First-principles data

(101) face of alpha-cristobalite SiO2 carrying 4.9 hydroxyls per square nanometre as single silanols, surface O atom (bonded to Si, and to Sn of the adsorbate; 0.4 Å below the adsorbate-free surface's top heavy atom) beside the adsorbed product of the step O-Sn(NMe2)3* + O3 → O-Sn(NMe2)2(NMeCH2-OOOH)* (earlier: Sn(NMe2)4 binds at O-H and loses NMe2 as HNMe2), at a coverage of 0.61/nm² by PBEsol ΔSCF on r²SCAN+rVV10 geometries (remark: its lab check passed, but had no case like this; the product may have lower forms) -> EB(O 1s) (adsorbate-free surface E_vac = 0, calibrated to one experimental line) 536.96 eV, ΔEB(O 1s) relative to the substrate line -0.99 eV